Within DFT (PBEsol), the (1 0 0) face of Cu2 Ge1 Mg1 Se4 [I-42m] (d_slab = 11.4 Å) is found to have a surface energy γ of 0.7 J/m².

Within SOGGA, the (1 0 0) face of Al1 As1 In2 N2 [Imm2] (d_slab = 7.3 Å) (remark: doubtful: it includes the strain energy of another functional's geometry) is found to have a surface energy γ of 1.0 J/m².

The (110) surface of MnCo4Ga5 [P4/mmm] (5.9 Å film) was studied in DFT (PBEsol), where its surface energy γ equals 1.8 J/m².

Within AM05, the (1 1 0) face of rutile magnesium difluoride [P4₂/mnm] (d_slab = 9.8 Å) is found to have a surface energy γ of 0.7 J/m².

Within vdW-DF-cx, the (1 0 0) face of Co2 Cu1 Ti2 [P4/mbm] (d_slab = 10.0 Å) (remark: doubtful: it includes the strain energy of another functional's geometry) is found to have a surface energy γ of 2.8 J/m².

Within DFT (r2SCAN), the (010) surface of In2Al2PSb3 [Cm] (6.6 Å film) is found to have a surface energy γ of 0.6 J/m².

The (0 0 1) face of Ir2 Ni1 [Pnma] (d_slab = 11.8 Å) was studied in HISS (remark: doubtful: it includes the strain energy of another functional's geometry), where its surface energy γ equals 2.8 J/m².

The (11-20) surface of NaZr2AsTe2 [R-3m] (5.9 Å film) was studied in DFT (r2SCAN), where its surface energy γ equals 0.8 J/m².

The (1 0 1) face of Mn4 Mo1 V5 [P4/mmm] (d_slab = 11.3 Å) was studied in HISS (remark: doubtful: it includes the strain energy of another functional's geometry), where its surface energy γ equals 3.9 J/m².

The (1 0 0) face of Al1 Bi1 O6 Sr2 [I4/m] (d_slab = 5.6 Å) was studied in MACE-MPA-0 (machine-learned potential), where its surface energy γ equals 0.7 J/m².

The (1 1 0) face of ThSi2-type yttrium disilicide (d_slab = 13.8 Å) was studied in hybrid DFT (HSE06) (remark: doubtful: it includes the strain energy of another functional's geometry), where its surface energy γ equals 0.8 J/m².

Within HISS, the (11-20) face of Ga1 In1 O2 [R-3m] (d_slab = 4.5 Å) (remark: doubtful: it includes the strain energy of another functional's geometry) is found to have a surface energy γ of 1.4 J/m².

Within DFT (PBEsol), the (11-20) face of N1 Sc2 Sn1 [P6₃/mmc] (d_slab = 6.5 Å) is found to have a surface energy γ of 1.6 J/m².

Within DFT (PBEsol), the (1 0 1) face of Ge2 Sc1 Y2 [P4/mbm] (d_slab = 9.1 Å) is found to have a surface energy γ of 1.6 J/m².

Within PET-MAD-S 1.6 (machine-learned potential), the (0 0 1) face of Br2 Po2 Th1 [C2/m] (d_slab = 20.2 Å) is found to have a surface energy γ of 0.1 J/m².

The (10-11) surface of Nb6Ru7 [R-3m] (4.4 Å film) was studied in SevenNet-l3i5 (machine-learned potential), where its surface energy γ equals 2.2 J/m².

The (100) surface of Cs2TcBr4I2 [I4/mmm] (11.7 Å film) was studied in PET-OMAD-S (machine-learned potential), where its surface energy γ equals 0.1 J/m².

Within r²SCAN+rVV10, the (1 0 0) face of famatinite-type InGa₃N₄ (d_slab = 11.6 Å) (remark: doubtful: it includes the strain energy of another functional's geometry) is found to have a surface energy γ of 2.6 J/m².

Within r²SCAN+rVV10, the (11-20) surface of KLiMnCl6 [P312] (6.2 Å film) (remark: doubtful: it includes the strain energy of another functional's geometry) is found to have a surface energy γ of 0.3 J/m².

Within hybrid DFT (HSE06), the (0 1 0) face of Ni1 Rh4 Zn1 [C2/m] (d_slab = 11.8 Å) (remark: doubtful: it includes the strain energy of another functional's geometry) is found to have a surface energy γ of 2.5 J/m².

The (0 1 0) face of As4 Ga1 In4 Sb1 [Cm] (d_slab = 4.3 Å) was studied in DFT (PBEsol), where its surface energy γ equals 0.4 J/m².

The (110) surface of Al2Se3 [Imm2] (10.9 Å film) was studied in PET-OMat-S (machine-learned potential), where its surface energy γ equals 0.3 J/m².

The (0 0 1) face of F3 Pb1 [Fm-3m] (d_slab = 4.5 Å) was studied in DFT (PBEsol), where its surface energy γ equals 0.2 J/m².

The (100) surface of CoCu4Al5 [C2/m] (5.0 Å film) was studied in DFT (r2SCAN), where its surface energy γ equals 1.8 J/m².